First-principles data

According to binary-encounter-Bethe (BEB) theory on Hartree-Fock orbitals with an ωB97M-V threshold, gaseous AsBr (name: arsenic monobromide) (remark: not checked against measurements) has an electron-impact ionization rate constant (Maxwellian EEDF, Te = 2 eV) of 4.7e-16 m³/s, an electron-impact ionization rate constant (Maxwellian EEDF, Te = 3 eV) of 3.2e-15 m³/s, an electron-impact ionization rate constant (Maxwellian EEDF, Te = 5 eV) of 1.7e-14 m³/s and an electron-impact ionization rate constant (Maxwellian EEDF, Te = 10 eV) of 7.3e-14 m³/s.
According to r2SCAN, substitutional Ge on the Ni sublattice at an anti-phase boundary on (112) in NiAl (Pm3̄m) (with a shift of 1/2[11-1]) (remark: not checked against measurements; may be too low, as whole planes slid) has an E_seg at the site nearest the fault plane, negative for binding of -1.080 eV.
At the transition-state theory on r²SCAN+rVV10 level, the reaction O-H* + MoCl5 → O-MoCl4* + HCl at a full inhibitor layer of ethanethiol (bound by EtSH + OH* → C2H5S* + H2O; 4.5 per nm²), less one molecule per cell, on amorphous Al2O3 with 7.2 OH per nm² (1.11 nm² cell, gas at 10 Pa) (remark: not checked against measurements; one patch of a glass that a learned potential made; the slab has a lower form; with estimated vibrations) shows an Arrhenius parameter Ea for the rate constant from the adsorbed state at 400 °C of 0.82 eV, a log10 of the frequency factor for reaction of the adsorbed molecule in s⁻¹ at 400 °C of 13.2, a common logarithm of the forward reaction rate coefficient (per second, from the adsorbed state) at 400 °C of 7.1, a log10 of the reverse rate constant in s⁻¹ at 400 °C of 8.7 and a base-10 logarithm of the reactive sticking coefficient, 400 °C of -0.6.
According to CCSD(T)//ωB97X-D3(BJ), the gas-phase dissociative electron attachment e⁻ + ZnF(NH2) → ZnF + NH2⁻ (remark: not checked against measurements) has a 0 K thermochemical limit for the reaction of 2.90 eV.
According to transition-state theory on r²SCAN+rVV10, the reaction Mo(PhEt)(PhEt·H)* + H2 → MoH(PhEt)* + PhEt·H2 on amorphous SiO2 with 4.1 OH per nm², carrying the product of O-H* + Mo(PhEt)2 → O-Mo(PhEt)(PhEt·H)* (1.45 nm² cell, gas at 10 Pa) (remark: not checked against measurements; a lower path may exist; one patch of a glass that a learned potential made; the precursor's own reaction is doubtful; the slab has a lower form; with estimated vibrations) has an Arrhenius parameter Ea for the rate constant from the adsorbed state at 250 °C of 0.85 eV, a log10 of the frequency factor for reaction of the adsorbed molecule in s⁻¹ at 250 °C of 11.2, a common logarithm of the forward reaction rate coefficient (per second, from the adsorbed state) at 250 °C of 3.1, a log10 of the reverse rate constant in s⁻¹ at 250 °C of 10.3 and a base-10 logarithm of the reactive sticking coefficient, 250 °C of -13.9.
At the PBEsol on r²SCAN geometries level, Ta migration by the vacancy mechanism in RuAl (Pm-3m) (on Al's site, paired with a vacancy of Al) (remark: not checked against measurements; the vacancy wasn't relaxed in its final electronic state) shows a solute–vacancy binding enthalpy at 0 K (positive when the pair is bound) of -0.10 eV.
At the scalar-relativistic PBE0 level, an isolated pair of neutral Rh and Ta atoms (lowest electronic state found, relative to the separate atoms) (remark: not checked against measurements; lacks spin-orbit coupling, which matters here) shows an interaction energy ΔE_int at 1.8 Å of -2.103 eV and an interaction energy ΔE_int at 2 Å of -3.884 eV.
At the PBEsol on rescaled r²SCAN geometries level, a freestanding 1.66-nm-diameter nanowire oriented along the [100] direction of NiSi₂ (Fm3̄m) (90 atoms per repeat, as Ni30Si60) (remark: this method missed its lab check on elements' work functions) shows a workfunction ϕ of 4.73 eV.